Q: What does r²SCAN give for AlAsGe2O16Ti4 in Pmma?
A: The density is 4.89 g/cm³, the energy above competing phases is 37 meV/atom and the cohesive energy is 5.89 eV/atom.

Task: estimate the r²SCAN result for Be4ReW in P6_3mc.
Answer: density 11.21 g/cm³, cohesive energy 5.51 eV/atom and states at Fermi level 0.219 per eV per atom

Task: estimate the r²SCANh result for AgLu11O28Ta4 in P1 (non-spin-polarized).
Answer: density 9.58 g/cm³

Q: What does r²SCAN+rVV10 give for Ag3Cs9I6Sb2 in R-3m?
A: The density is 4.85 g/cm³, the energy above competing phases is 16 meV/atom and the cohesive energy is 2.76 eV/atom.

Q: What does r²SCAN+rVV10 give for As2S2Se in P2_1/c?
A: The density is 4.04 g/cm³, the energy above competing phases is 20 meV/atom and the cohesive energy is 3.15 eV/atom.

Q: What does r²SCAN give for ScHf3TiMoN6 in C2?
A: The density is 10.17 g/cm³, the energy above competing phases is 56 meV/atom, the cohesive energy is 6.91 eV/atom and the states at Fermi level is 0.19 per eV per atom.

Task: estimate the r²SCAN result for CoZr in Cmcm.
Answer: density 7.60 g/cm³, energy above competing phases 106 meV/atom, cohesive energy 5.42 eV/atom and states at Fermi level 0.69 per eV per atom
In experiments on CoZr (Pm-3m), the density is 7.7 g/cm³.

Q: What does r²SCAN+rVV10 give for CsGaHfSi9Te2Ti4Zr in Pm?
A: The density is 5.71 g/cm³, the energy above competing phases is 53 meV/atom, the cohesive energy is 5.14 eV/atom and the states at Fermi level is 0.20 per eV per atom.